When Re substituting for Mo in 2H-MoS2 (space group P63/mmc) (1 in 8) is calculated with DFT-LDA (remark: doubtful), the total magnetization of the cell is 0.000 Bohr magnetons and the highest spin magnetic moment among all atomic sites is 0.000 Bohr magnetons.
When Al(Li) in LiAuCu (space group Imma, orthorhombic) (Al doping level: 12.5%) is calculated with DFT (PBE), the a-axis length is 4.909 Å, the b lattice parameter is 5.547 Å, the cell length c is 7.192 Å, the ⟨d⟩ from the doped site to its 16 NNs is 3.068 Å and the atomic volume change ΔΩ/Ω0 is -0.443 %.
We ran DFT (PBE) on the (11-20) facet of FePd (space group R-3m, rhombohedral) (5.3 Å thick film) and found that its computed E_gap is 0.00 eV.
We ran HSE06@PBE on the (010) surface of Ga3AlP3As (space group Cm) (7.9 Å film) and found that its computed minimum direct band gap is 2.372 eV.
We ran DFT-LDA on the (100) surface of GeSiO4 (space group Pmn21) (4.1 Å film) and found that its computed minimum direct band gap is 0.495 eV.
When the (11-20) facet of GaVC₂ (space group P6₃mc, hexagonal) (5.0 Å thick film) is calculated with DFT (PBEsol), the ionization energy is 4.54 eV.
We ran DFT-LDA on Mn₂NiAuSb₂ (space group R3m, rhombohedral) and found that its near-Fermi-level density of states (DOS, window half-width ≈ 0.4 eV) is 0.357 states/eV per atom, its spin polarization around the Fermi energy is 4.43 % and its highest spin magnetic moment among all atomic sites is 4.029 Bohr magnetons.
When neutral Mg(Zn) (site 2 of 2) in ordered Mg₀.₂₅Cd₀.₂₅Zn₀.₅O (space group P3m1, trigonal) (calculated in a cell of 32 atoms) is calculated with DFT (PBEsol), the average outward breathing displacement of the defect's nearest neighbours is 0.001 Å and the maximum host-atom displacement Δr_max is 0.025 Å.
When Sn₃PbSSe₂Te (space group Pmmm, orthorhombic) is calculated with PET-OMat-S (machine-learned potential), the V/N is 28.8 Å3/atom.
We ran DFT (r2SCAN) on Nb(Ti) in TiB (space group Pnma, orthorhombic) (on 1 of 16 sublattice sites) and found that its near-Fermi-level density of states (DOS, window half-width ≈ 0.4 eV) is 0.467 states/eV per atom.
When a thin (110)-oriented layer of NiAl (thickness ≈ 12 Å, Fe substituted for the outermost Al) is calculated with revPBE, the magnetic moment is 0.60 μ_B/atom.
We ran DFT (r2SCAN) on the (100) facet of Ta₅MoC₆ (space group C2/m, monoclinic) (4.7 Å thick film) and found that its near-Fermi-level density of states (DOS, window half-width ≈ 0.2 eV) is 0.645 states/eV per atom.
We ran r²SCAN+D3(BJ) on the (001) facet of GeO₂ (space group C2/m, monoclinic) (19.2 Å thick film) (remark: doubtful: it includes the strain energy of another functional's geometry) and found that its surface energy γ is 0.75 J/m^2.
When the (11-20) surface of Cd5S4Se (space group R3m) (8.5 Å film) is calculated with DFT (PBE), the mean distance to the closest neighbouring atom is 2.523 Å, the film thickness measured between the outermost atomic centers is 7.118 Å and the smallest interatomic separation is 2.491 Å.
We ran DFT (PBEsol) on In2AlNP2 (space group P3m1) and found that its lowest zone-centre optic mode frequency (negative when imaginary) is 59.04 cm⁻¹.
We ran r²SCAN+D3(BJ) on a sheet of Sn3S2Se4 (space group R3) (1 layer) and found that its mean distance to the closest neighbouring atom is 2.638 Å, its thickness between the outermost atoms is 3.186 Å and its a-axis length is 6.521 Å.
We ran DFT (PBE) on the (010) facet of HfZrN (space group Cmmm, orthorhombic) (11.5 Å thick film) and found that its surface energy γ is 2.10 J/m^2.
When a neutral Se vacancy (next to 1 Al and 3 Co) in LiAlCo4Se8 (space group F-43m) (28-atom cell, from the pure elements) is calculated with DFT-LDA (remark: doubtful: it includes the strain energy of another functional's geometry), the ΔEf is 3.04 eV.
We ran PBE+D3(BJ) on the (11-20) surface of GaAlN2 (space group R-3m) (8.8 Å film) and found that its ionization energy is 4.65 eV.
When neutral Sn(Mg) in L12 Mg₃Sn (calculated in a cell of 32 atoms) is calculated with DFT (r2SCAN), the average outward breathing displacement of the defect's nearest neighbours is 0.032 Å and the maximum host-atom displacement Δr_max is 0.093 Å.
When ordered In₀.₇₅Ga₀.₂₅Sb (space group P-43m, cubic) is calculated with DFT (PBEsol) (remark: doubtful), the polycrystalline shear modulus in the Voigt-Reuss-Hill approximation is 14.79 GPa, the Hill Young's modulus EH is 40.07 GPa, the highest zone-center phonon frequency of the computed cell is 190.2 cm⁻¹, the Poisson's ratio (Voigt–Reuss–Hill average) is 0.355, the Vickers hardness (empirical model) is 2.233 GPa and the longitudinal sound velocity vl (polycrystalline) is 3.396 km/s.
When a neutral O vacancy (next to 3 In and 1 Zn) in InScZnO4 (space group R3m) (28-atom cell, from the pure elements) is calculated with PBE+rVV10L (remark: doubtful: it includes the strain energy of another functional's geometry), the ΔEf is 3.92 eV.
When the (110) surface of Zr2CO (space group P4/mmm) (4.6 Å film) is calculated with DFT (PBEsol), the near-Fermi-level density of states (DOS, window half-width ≈ 0.2 eV) is 0.472 states/eV per atom.
When TiV₃O₈ (space group Cm, monoclinic) is calculated with DFT (PBE), the mean nearest-neighbour (NN) distance of vanadium for a coordination number of 5 is 1.908 Å and the mean nearest-neighbour (NN) distance of titanium for a coordination number of 5 is 1.924 Å.